Computed values

With r²SCAN, we obtain for Co2CrAl in Fm-3m a K_0 of 216 GPa.

With r²SCAN, we obtain for GaHf₃N₂ in P6₃/mmc a K_0 of 197 GPa.

When MnSnO3 (perovskite structure, Pnma) is measured, the bulk modulus is 196 GPa (powder, isothermal, zero-pressure value from 7-20 GPa data, derivative assumed 4, static compression). With r2SCAN+U+rVV10, we obtain for MnSnO3 in R3c a K_0 of 185 GPa.

Calculations on La₁₆Pd₁₅AuSb₃₂ in I-42m with r2SCAN+rVV10 yield a K_0 of 71 GPa.

Calculations on BaTeO₃ (barium tellurite) in P2₁/m with r²SCAN yield a K_0 of 48 GPa.

With r²SCAN, we obtain for L12 Fe₃Ga a K_0 of 175 GPa.

With r2SCAN+U, we obtain for GaCrSbO6 in P42nm a K_0 of 230 GPa.

Calculations on ErCu₃Se₃ in R-3 (non-spin-polarized) with r²SCAN yield a K_0 of 69 GPa.

With r²SCAN, we obtain for MgNi₃Rh₃P₄ in P-6m2 a K_0 of 203 GPa.

With LDA, we obtain for Ca₂Pd₂Si in Fdd2 a K_0 of 75 GPa.

With r²SCAN, we obtain for PdBe₂ in Fddd a K_0 of 166 GPa.

With r2SCAN+rVV10, we obtain for Hg₂CdSe₂S in P3m1 a K_0 of 56 GPa.